First-principles data

vdW-DF2 run on SiMe3(NMe2) adsorbed on Ru(0001), with a quarter layer of O in hcp hollows (2×2), coverage 0.99 per nm², intact (remark: not checked against measurements) finished: binding energy to the surface (negative if bound) = -0.75 eV
ωB97M-V//r²SCAN+rVV10 run on EtCpH adsorbed on α-cristobalite SiO2(101) with 4.9 single silanols per nm², 0.61 intact molecules per nm² (remark: the same calculation in r2SCAN+rVV10 missed its lab check) finished: binding energy to the surface (negative if bound) = -0.73 eV
ωB97M-V//r²SCAN+rVV10 run on H2S on am-Al2O3 with a surface OH concentration of 7.2×10¹⁴ cm⁻², 0.90 intact molecules per nm² (remark: not checked against measurements; one small patch, and a learned potential made the glass; the surface is metastable, as it has a lower form) finished: binding energy to the surface (negative if bound) = -0.53 eV
RPBE//rev-vdW-DF2 run on Al(CH3CH(CH2)CH3)I2 adsorbed on Al-terminated θ-CuAl2(001) (remark: the same calculation in rev-vdW-DF2 missed its lab check) finished: ΔE_ads (negative for stable adsorption) = -0.95 eV, formation energy relative to Al(s), CH4(g), HI(g) and H2(g) = 0.28 eV
RPBE-D3//r²SCAN+rVV10 run on SiMe3Cl adsorbed on Si(100)-(2×1), with one NH2 and one H on each dimer, and every NH2 on the same side of the row, 0.85 intact molecules per nm² (remark: not checked against measurements) finished: binding energy to the surface (negative if bound) = -0.44 eV
r²SCAN+rVV10 run on benzotriazole adsorbed on hydroxylated monoclinic ZrO2(-111), with 4.5 bridging OH per nm², 0.75 intact molecules per nm² (remark: not checked against measurements; at best metastable, as a reacted form is lower in r2SCAN+rVV10; a bond of the surface opens) finished: binding energy to the surface (negative if bound) = -1.46 eV
RPA+rSE@PBEsol//r²SCAN+rVV10 run on TiCl4 on monoclinic HfO2(001) after fluorination to 7.6 bridging F per square nanometre, 0.95 intact molecules per nm² (remark: not checked against measurements; one of several forms of this termination; the surface is metastable, as it has a lower form) finished: binding energy to the surface (negative if bound) = -2.21 eV
r²SCAN+rVV10 run on MoO2Cl2 adsorbed on hydroxylated hexagonal La2O3(0001), with 10.0 OH per nm², coverage 0.83 per nm², intact (remark: not checked against measurements; partly dissociated, with a bond stretched by over 18%; one of several forms of this termination; the surface is metastable, as it has a lower form; a bond of the surface opens) finished: binding energy to the surface (negative if bound) = -3.17 eV